DFT results

Crystal; Case; Functional; Remark; Result
α-quartz SiO2(0001) with 9.7 geminal silanols per nm², after replacing 0.7 OH per nm² by Cl; reaction OH(surface) + HCl(g) → Cl(surface) + H2O(g), 1.44 nm² cell; HSE06//r²SCAN+rVV10; not checked against measurements; average ΔE of reaction over the coverage range from zero to the present coverage 0.50 eV
HBr-adsorbed rutile TiO2(110) (surface density 5.2 HBr nm⁻², no preadsorbed species); reaction HBr(g) → HBr(surface, split or whole), 1.15 nm² surface cell; rev-vdW-DF2//r²SCAN+rVV10; "not checked against measurements; sensitive to the slab's thickness"; "average ΔE of reaction over the coverage range from zero to the present coverage -0.87 eV; mean energy change of the reaction on going from 3.5 nm⁻² to this coverage -0.31 eV"
hydroxylated m-HfO2(001) (7.6 bridging OH/nm²) after adsorption of 1.9 HF/nm²; reaction HF(g) → HF(surface, split or whole), 1.05 nm² surface cell; r²SCAN+rVV10; not checked against measurements; "average ΔE of reaction over the coverage range from zero to the present coverage -1.79 eV; mean energy change of the reaction on going from 0.9 nm⁻² to this coverage -1.90 eV"
AlN(10-10), with one NH2 on each top Al and one H on each top N, after replacing 1.1 NH2 per nm² by F; reaction NH2(surface) + 1/2 F2(g) → F(surface) + 1/2 N2(g) + H2(g), 0.93 nm² surface cell; rev-vdW-DF2//r²SCAN+rVV10; not checked against measurements; average ΔE of reaction over the coverage range from zero to the present coverage -3.24 eV
Si0.5Ge0.5(100)-(2×1), one Cl per dimer atom, with 4.9 Cl per nm² then replaced by F; reaction Cl(surface) + HF(g) → F(surface) + HCl(g), 1.23 nm² surface cell; r²SCAN+rVV10; "this method missed its lab check on metals; a rebuilt layer, which a real surface needn't reach; one random arrangement of the alloy"; "average ΔE of reaction over the coverage range from zero to the present coverage -0.09 eV; mean energy change of the reaction on going from 3.3 nm⁻² to this coverage 0.08 eV"
β-Si3N4(0001) terminated by 6.0 NH2 and 6.0 NH per nm², after substitution of 2.0 NH2 per nm² by Br; reaction NH2(surface) + 1/2 Br2(g) → Br(surface) + 1/2 N2(g) + H2(g), 1.50 nm² surface cell; r²SCAN+rVV10; not checked against measurements; average ΔE of reaction over the coverage range from zero to the present coverage 0.03 eV
bare Pt(111) following hydrogen adsorption, 3.7 × 10¹⁴ cm⁻² H added; reaction 1/2 H2(g) → H(surface), 0.80 nm² surface cell; rev-vdW-DF2//r²SCAN+rVV10; "r2SCAN+rVV10 missed its lab check; r2SCAN+rVV10's magnetism here may be an artefact"; "average ΔE of reaction over the coverage range from zero to the present coverage -0.47 eV; mean energy change of the reaction on going from 1.2 nm⁻² to this coverage -0.45 eV"
initially bare GaN(10-10), after adsorbing 2.0 HCl per nm²; reaction HCl(g) → HCl(surface, split or whole), 0.99 nm² cell; r²SCAN+rVV10; not checked against measurements; "average ΔE of reaction over the coverage range from zero to the present coverage -3.35 eV; mean energy change of the reaction on going from 1.0 nm⁻² to this coverage -3.54 eV"
bare Ir(100) following hydrogen adsorption, 13.6 × 10¹⁴ cm⁻² H added; reaction H(g) → H(surface), 1.18 nm² surface cell; RPBE//r²SCAN+rVV10; r2SCAN+rVV10 missed its lab check; average ΔE of reaction over the coverage range from zero to the present coverage -2.82 eV
initially bare Si(100), with buckled dimers (p(2×2)), after adsorbing 8.5 Cl per nm²; reaction Cl(g) → Cl(surface), 1.18 nm² cell; RPBE//r²SCAN+rVV10; "r2SCAN+rVV10 missed its lab check on metals; a rebuilt layer, which a real surface needn't reach"; average ΔE of reaction over the coverage range from zero to the present coverage -3.28 eV
bare Al(110) following chlorine adsorption, 2.2 × 10¹⁴ cm⁻² Cl added; reaction HCl(g) → Cl(surface) + 1/2 H2(g), 0.90 nm² surface cell; rev-vdW-DF2//r²SCAN+rVV10; r2SCAN+rVV10 missed its lab check; average ΔE of reaction over the coverage range from zero to the present coverage -1.49 eV
bare Cu(100) following bromine adsorption, 15.8 × 10¹⁴ cm⁻² Br added; reaction Br(g) → Br(surface), 1.01 nm² surface cell; r²SCAN+rVV10; "this method missed its lab check; a rebuilt layer, which a real surface needn't reach"; average ΔE of reaction over the coverage range from zero to the present coverage -2.57 eV
originally adsorbate-free Ge(100) with buckled dimer rows in p(2×2) order, with 4.7 Br nm⁻² added by adsorption; reaction Br(g) → Br(surface), 1.28 nm² surface cell; RPBE//r²SCAN+rVV10; r2SCAN+rVV10 missed its lab check on metals; average ΔE of reaction over the coverage range from zero to the present coverage -2.55 eV
rearranged OH-terminated amorphous InGaZnO4 with 6.9 OH/nm² replaced by F; reaction OH(surface) + 1/2 F2(g) → F(surface) + 1/2 O2(g) + 1/2 H2(g), 1.16 nm² surface cell; RPBE//r²SCAN+rVV10; "not checked against measurements; one patch of a glass that a learned potential made"; average ΔE of reaction over the coverage range from zero to the present coverage -0.56 eV
initially bare C-type (bixbyite) In2O3(111) after 2-for-1 substitution of Br for O at 3.4 O sites per square nanometer; reaction O(surface) + 2 HBr(g) → 2 Br(surface) + H2O(g), 1.78 nm² surface cell; rev-vdW-DF2//r²SCAN+rVV10; "not checked against measurements; a rebuilt layer, which a real surface needn't reach"; "average ΔE of reaction over the coverage range from zero to the present coverage -2.33 eV; mean energy change of the reaction on going from 1.7 nm⁻² to this coverage -1.66 eV"
bare Ni(100) following nitrogen adsorption, 4.2 × 10¹⁴ cm⁻² N added; reaction 1/2 N2(g) → N(surface), 0.96 nm² surface cell; r²SCAN+rVV10; "this method missed its lab check; its electronic state is in doubt"; "average ΔE of reaction over the coverage range from zero to the present coverage -1.18 eV; mean energy change of the reaction on going from 1.0 nm⁻² to this coverage -1.18 eV"
rearranged OH-terminated amorphous Al2O3 with 0.9 OH/nm² replaced by Cl; reaction OH(surface) + HCl(g) → Cl(surface) + H2O(g), 1.11 nm² surface cell; RPBE//r²SCAN+rVV10; "not checked against measurements; one patch of a glass that a learned potential made"; average ΔE of reaction over the coverage range from zero to the present coverage -0.31 eV
initially bare Mo(100), after adsorbing 2.5 Cl per nm²; reaction HCl(g) → Cl(surface) + 1/2 H2(g), 0.79 nm² cell; r²SCAN+rVV10; "this method missed its lab check; r2SCAN+rVV10's magnetism here may be an artefact"; average ΔE of reaction over the coverage range from zero to the present coverage -2.52 eV
originally bare MgO(100) in which 2.8 O per nm² were replaced by 2 Cl apiece; reaction O(surface) + 2 HCl(g) → 2 Cl(surface) + H2O(g), 1.41 nm² surface cell; RPBE//r²SCAN+rVV10; "not checked against measurements; a rebuilt layer, which a real surface needn't reach"; "average ΔE of reaction over the coverage range from zero to the present coverage -0.68 eV; mean energy change of the reaction on going from 0.7 nm⁻² to this coverage -0.76 eV"